amorphous In-Ga-Zn-O (In:Ga:Zn = 4:1:1), interstitial H (charge 0; as H on metal; nearest metals Zn at 1.8 Å, Zn at 2.3 Å, Zn at 2.3 Å, Ga at 2.3 Å and Ga at 2.5 Å) by r²SCAN (remark: not checked against measurements; a learned potential made the glass; the structure isn't a minimum in HSE06; this form is never the stable one in HSE06) => RMS field spread σ_B of the whole In, Ga and H EPR hyperfine pattern about its center of gravity 16.7 mT, residual In, Ga and H hyperfine-induced ESR width without the dominant nucleus (SD of the full spectrum about its centre) 3.3 mT, spin participation number divided by the number of atoms in the cell (N ≈ 170) 0.034
gaseous As4⁺, doublet, cation of: tetraarsenic by ωB97X-D3(BJ) => ω_harm (mode 1 of 6, numbered by increasing wavenumber) 157 1/cm, ω_harm (mode 2 of 6, numbered by increasing wavenumber) 191 1/cm, ω_harm (mode 3 of 6, numbered by increasing wavenumber) 212 1/cm, ω_harm (mode 4 of 6, numbered by increasing wavenumber) 312 1/cm, ω_harm (mode 5 of 6, numbered by increasing wavenumber) 313 1/cm, ω_harm (mode 6 of 6, numbered by increasing wavenumber) 390 1/cm
underdense amorphous InGaZnO4 of density 4.75 g/cm³, Ga atom (with a share of the trapped electrons; neighbours O at 1.82, 1.88 and 1.90 Å; nearest metal Zn at 2.59 Å; 1.62 Å from the defect) at an O vacancy (charge 0; the missing O was bonded to 2 Ga and 1 Zn; nearest metals Zn at 1.3 Å, Ga at 1.6 Å, Ga at 1.7 Å, Ga at 3.5 Å and In at 3.8 Å) by HSE06 ΔSCF on r2SCAN geometries (remark: not checked against measurements; a learned potential made the glass) => Ga 2p core-level shift (CLS) from the mean Ga binding energy in the pristine film -0.33 eV
polar o-ZrO2 with 6.25% of the cations replaced by Sc and 1.56% of the O sites left vacant as compensation, ε = -2% (biaxial), (001) film, Zr30Sc2O63 SQS supercell, uniform P reversal, oxygen moving across the cation planes via a Pbcm structure by r2SCAN+rVV10 (remark: this method missed its lab check; real films switch at far lower fields) => intrinsic E_c from the steepest slope of the path (forward) 16.8 MV/cm, intrinsic coercive field from the maximum slope of the switching path, backward 16.3 MV/cm